Formula	Space group	Functional	Interband ε_2 averaged over 800–2500 nm
orthorhombic Sc6Zn5Ga	Cmmm, orthorhombic	r²SCAN	11
tetragonal Ti2GaSb3	P-4m2, tetragonal	r²SCAN	21
hexagonal Hf4C3As	P63/mmc, hexagonal	r²SCAN	22
tetragonal SrRhIrB2	I-4m2, tetragonal	r²SCAN	24
orthorhombic GdMn12	Imm2, orthorhombic	r²SCAN	34
tetragonal BaMgRu2Ge2	P4mm, tetragonal	r²SCAN	20
rhombohedral Sc4Rh2Pd	R-3m, rhombohedral	r²SCAN	30
Zr6NbIn5	Cmmm	r²SCAN	37
YPdPt4	P-6m2	r²SCAN	45
Ag4Au3	C2/m	r²SCAN	32
hexagonal YIrGe	P-62m, hexagonal	r²SCAN	19
monoclinic Sc2Ti2N3	C2/m, monoclinic	r²SCAN	28
tetragonal Fe5ZnAl2	I4/mmm, tetragonal	r²SCAN	37
tetragonal Sc4RuIn3	P4/mmm, tetragonal	r²SCAN	29
tetragonal MoMnPt6	P4/mmm, tetragonal	r²SCAN	56
TlAg5Te4	Immm	r2SCAN+rVV10	15
monoclinic Ni2AlP	P21/c, monoclinic	r²SCAN	26
AgPd3S4	P42/m	r²SCAN	12
monoclinic Y6SnP3S2	C2/m, monoclinic	r²SCAN	9.3
ErReB4	Pbam	r²SCAN	20
Ta2Ru3Ga	Cmmm	r²SCAN	19
tetragonal LaAu8Zn4	I4/mmm, tetragonal	r²SCAN	55
tetragonal Cu2Ag7	I4/mmm, tetragonal	r²SCAN	5.0
rhombohedral Ti2GeN	R-3m, rhombohedral	r²SCAN	38
tetragonal La2Pd5Zn2	P4/mmm, tetragonal	r²SCAN	30
monoclinic La3BiNSe	P21/m, monoclinic	r2SCAN+rVV10	6.4
orthorhombic Hf3Ir5	Cmmm, orthorhombic	r²SCAN	32
Zr4InC2As	P-6m2	r²SCAN	19
tetragonal Y2MgPd9	P4/mmm, tetragonal	r²SCAN	20
tetragonal LaNbMnGe2	I-4m2, tetragonal	r²SCAN	27
tetragonal ordered Pd3In0.75Al0.25	P4/mmm, tetragonal	r²SCAN	25
orthorhombic CaPd2As	Pnma, orthorhombic	r²SCAN	20